Simulation summary

HSE06 gives NaLiMgZrSe$_{4}$ [#10] (-1.5% uniaxial strain along [100], other dimensions held) an electron effective mass m* of 0.47 m_e. PBEsol gives Ru2CoAgAl6 [Amm2] an enthalpy of formation of -0.4 eV/atom. HISS gives Ba$_{2}$UMnS$_{6}$ [#225] (+1% uniaxial strain along [110]) a largest single-site spin moment (m$_{max}$) of 4.148 Bohr magnetons. SevenNet-l3i5 (machine-learned potential) gives Cd2AlO4 [I4/mmm] a bulk modulus B$_{0}$ of 154 GPa.